Calculated properties

MoO₂(HBr)NBr_ads → MoO₂NBr_ads + HBr_ads on Mo₂N(001) (β phase, Mo/N surface termination) by RPBE//rev-vdW-DF2 (remark: this method puts whole depositions too far uphill) -> reaction energy (each species adsorbed separately) -0.06 eV
NH₂/OH/NH-terminated amorphous Si₂N₂O (1.7, 3.4 and 3.4 groups/nm², respectively), reaction N-H* + Hf(NEtMe)4 → N-Hf(NEtMe)3* + HNEtMe (Hf(NEtMe)4 = tetrakis(ethylmethylamido)hafnium), supercell area of 1.18 nm² by HSE06-D3(BJ)//r2SCAN+rVV10 (remark: not checked against measurements; its edge-sharing tetrahedra may be unusually reactive; one patch of a glass that a learned potential made; the slab has a lower form) -> reaction energy (from the separated reactants to the separated products) -1.18 eV, reaction energy (from the separated reactants to the separated products, with the surface annealed) -1.39 eV